Computed values

Compound; Space group; Case; Theory; Remark; Energy of formation [eV]
UNiO₄; No. 74; neutral O vacancy (next to 2 Ni and 1 U), 24-atom supercell, referenced to the pure elements; PBEsol; -; 2.71
La₃Zn₂Ga; No. 65; neutral La-on-Zn antisite, 24-atom supercell, referenced to the pure elements; HSE06; doubtful: it includes the strain energy of another functional's geometry; 1.33